Calculated properties

LDA predicts that a sheet of In3GaSe3S (Pm) (2 layers) has an average electron effective mass of 0.15 m0.

HSE06 predicts that the (010) surface of MgCd2ZnO4 (C2/m) (7.9 Å film) has a calculated minimum direct band gap of 1.165 eV.

TASK gives the (010) surface of Ca2SnSe4 (Pbam) (5.8 Å film) an ionisation energy of 5.29 eV.

PBE0-1/3 predicts that BaRh₂F₁₂ (No. 2) has a calculated energy gap between occupied and unoccupied states of 3.819 eV and a maximum spin magnetic moment on a single atom of 1.188 μB.

PBEsol+DMFT gives an atomically thin sheet of 2H-vanadium diselenide (2 layers) a largest screened d-shell local moment in the paramagnetic phase of 0.665 μB, a maximum short-time (τ = 0) d-shell moment of 1.891 μB and a quasi-particle mass in units of the bare band mass of 1.733.

HSE06 gives neutral H at an interstitial site in Tl₂PbZrS₄ (No. 15) (32-atom cell) (remark: doubtful) a M_tot per cell of 0.000 μB and a maximum spin magnetic moment on a single atom of 0.000 μB.

WC predicts that Mg2HgZnSe2S2 (C2) has a heat of formation of -0.90 eV per atom.

In the lab, Cu2ZnSnSe4 (I-4) shows a band gap of 1.0 eV (direct). WC gives CZTSe (No. 121) a calculated largest energy gap near the Fermi level of 0.412 eV and a calculated energy gap between occupied and unoccupied states of 0.000 eV.